Calculated properties

At the r²SCAN level, TiOsPt2 (P4/mmm) shows a volume per atom of 14.7 Å3/atom.

At the r²SCAN level, Co3MnN4 (I-42m) shows a mass density of 6.03 g/cm^3, an atomization energy per atom of 4.62 eV/atom and a N(E_F) of 0.307 per eV per atom.

At the r²SCAN level, BeP2O6 (I-42d) shows a formation energy of -2.50 eV/atom.

At the r²SCAN level, NiCrS2 (P-3m1) shows a maximum on-site magnetic moment of 3.00 Bohr magnetons, a saturation magnetic polarisation J_s of 0.40 T, an absolute value of the spin polarization at E_F of 100 % and a ferromagnetic stabilization energy relative to the lowest competing magnetic order of 74 meV per magnetic atom.

According to the filling of voids (a learned potential's choice of filling), LiGd2MoO6 (P-1) (element: Li) has an inserted Li per f.u. of 1.

At the r²SCAN+U level, Cs3Co4O8 (P2) shows a mass density of 4.47 g/cm^3.

At the r²SCAN level, FeSi2S5 (C222_1) shows a calculated E_g^dir of 0.91 eV.

At the r²SCAN+rVV10 level, NaScI4 (Cmcm) shows a formation energy of -1.32 eV/atom.

According to GW (G0W0@r²SCAN), Li7N2Br (Cmmm) (start: r²SCAN) has a calculated band gap of 3.17 eV.

At the r²SCAN level, LiFeTe2 (I-42d) shows a maximum on-site magnetic moment of 3.47 Bohr magnetons, a saturation magnetic polarisation J_s of 0.00 T and a ferromagnetic stabilization energy relative to the lowest competing magnetic order of -404 meV per magnetic atom.

According to r²SCAN+D3, IrAsI (P-3m1) has a mass density of 9.12 g/cm^3 and a formation energy with respect to competing phases of 152 meV atom⁻¹.

At the r²SCAN+rVV10 level, RbLiHg2Br6 (P1) shows a magnetic moment of 0.00 μB/atom.

According to HSE, CsLuO2 (P4/nmm) has a HSE06 band gap of 4.10 eV.

According to GGA-PBE, EuPtGa (Pnma) has a maximum on-site magnetic moment of 6.64 Bohr magnetons, a saturation magnetic polarisation J_s of 0.00 T, an absolute value of the spin polarization at E_F of 0.0 % and a ferromagnetic stabilization energy relative to the lowest competing magnetic order of -2 meV per magnetic atom.

According to r²SCAN+rVV10, AgMnF4 (P-1) (remark: the magnetic order is undecided) has a magnetic moment of 0.67 μB/atom.

According to r²SCAN, Reuss's bound at 300 K, RuOsIr2 (R-3) has a bulk modulus in the Reuss approximation at T = 300 K from the r2SCAN meta-GGA of 370 GPa.